Calculated properties

wurtzite aluminum nitride, C–Li defect pair (C$_{N}$–Li$_{Al}$), charge -2, spin 1/2, about C3v symmetry, nucleus: Al with 4 N at 1.87 to 1.90 Å, 4.25 Å from the atom with the most spin, mean of 6 alike; r2SCAN on HSE06 geometries; ²⁷Al quadrupolar coupling constant: 2.17 MHz; site spin magnetisation (Voronoi-cell integration): 0.002 electrons
α-alumina, Y–Zn defect pair (Y$_{Al}$–Zn$_{Al}$), charge 0, spin 1/2, about C1 symmetry, nucleus: Al with 6 O at 1.85 to 1.96 Å, 1.92 Å from the atom with the most spin; PBEsol on HSE06 geometries; ²⁷Al quadrupolar coupling constant: 2.64 MHz; site spin magnetisation (Voronoi-cell integration): -0.002 electrons